DFT (PBEsol) predicts that Zr3Ir2Al (space group Fd-3m) has a thermal pressure coefficient at 300 K (PBEsol) of 4.36 MPa/K.
DFT (PBEsol) gives beta-SbO2 (space group C2/c) a thermal pressure coefficient at 300 K (PBEsol) of 2.20 MPa/K.
DFT (PBEsol) gives ordered Rb0.5Na0.5BeF3 (space group P21) a thermal pressure coefficient at 300 K (PBEsol) of 1.97 MPa/K.
DFT (PBEsol) gives Sc2Pt5In4 (space group P3m1) a thermal pressure coefficient at 300 K (PBEsol) of 5.69 MPa/K.
DFT (PBEsol) predicts that Cs2NaGaF6 (space group Fm-3m) has a thermal pressure coefficient at 300 K (PBEsol) of 3.93 MPa/K.
DFT (PBEsol) predicts that PtCu3Zn4 (space group I4/mmm) has a thermal pressure coefficient at 300 K (PBEsol) of 7.07 MPa/K.
DFT (PBEsol) gives Y2ZrO5 (space group P21/m) a thermal pressure coefficient at 300 K (PBEsol) of 3.88 MPa/K.